DFT results

monoclinic Hg3Zn5S8 [Pm, #6], neutral S vacancy (site 7 of 8), 32-atom cell, μi = μi(pure element) by MACE-MPA-0 (machine-learned potential) -> formation energy 2.1 eV
hexagonal Pd2Au3AgIn3 [P-62m, #189], neutral Au vacancy, 27-atom cell, μi = μi(pure element) by GAM (remark: doubtful: it includes the strain energy of another functional's geometry) -> formation energy 0.7 eV
CeRhPb [P-62m], neutral Rh vacancy (next to 6 Ce and 3 Pb), 27-atom cell, from the pure elements by DFT (PBEsol) -> formation energy 1.6 eV
Ba4Ag2Ga [R-3m], neutral Ag-on-Ga antisite, 28-atom cell, from the pure elements by DFT (r2SCAN) -> formation energy 0.4 eV
monoclinic MgZrTiO5 [Cm, #8], neutral Zr vacancy (site 2 of 2), 48-atom cell, μi = μi(pure element) by hybrid DFT (HSE06) (remark: doubtful) -> formation energy 17.2 eV
tetragonal MgAuCu2 [P4/mmm, #123], neutral interstitial N, 32-atom cell, μi = μi(pure element) by DFT (r2SCAN) -> formation energy 0.6 eV
rhombohedral Mg4Pt2PdAg [R-3m, #166], neutral Pd vacancy, 32-atom cell, μi = μi(pure element) by DFT (r2SCAN) -> formation energy 1.2 eV
1T-chromium ditelluride [P-3m1, #164], neutral interstitial H, supercell of 27 atoms, under chromium-rich conditions by DFT (LDA) (remark: doubtful: it includes the strain energy of another functional's geometry) -> formation energy 0.3 eV
cubic MnFeAl2 [Fm-3m, #225], neutral Fe on the Al site, 32-atom cell, μi = μi(pure element) by PET-OMat-S (machine-learned potential) -> formation energy 0.6 eV
trigonal InGa5Sb6 [P3m1, #156], neutral Ga vacancy (site 3 of 5), 48-atom cell, μi = μi(pure element) by vdW-DF-cx (remark: doubtful: it includes the strain energy of another functional's geometry) -> formation energy 1.7 eV
tetragonal Sc4TiAs5 [I4/m, #87], neutral As vacancy (next to 5 Sc and 1 Ti), 40-atom cell, μi = μi(pure element) by optB86b-vdW (remark: doubtful: it includes the strain energy of another functional's geometry) -> formation energy 3.3 eV
hexagonal YAgAl [P-6m2, #187], neutral Y vacancy (site 1 of 2), 36-atom cell, μi = μi(pure element) by AM05 (remark: doubtful: it includes the strain energy of another functional's geometry) -> formation energy 3.3 eV
HfTi5N4 [P-1], neutral Ti vacancy (site 3 of 3), 30-atom cell, from the pure elements by DFT (PBEsol) -> formation energy 3.6 eV
NaMnSi2O6 [C2/c], neutral Mn vacancy, 40-atom cell, from the pure elements by hybrid DFT (HSE06) -> formation energy 8.9 eV
tetragonal La2Rh3AlSi4 [P-4m2, #115], neutral Rh vacancy (5-fold site), 30-atom cell, μi = μi(pure element) by WC (remark: doubtful: it includes the strain energy of another functional's geometry) -> formation energy 2.3 eV
orthorhombic La3GeSe2 [Immm, #71], neutral La vacancy (site 2 of 2), 30-atom cell, μi = μi(pure element) by DFT (r2SCAN) -> formation energy 3.8 eV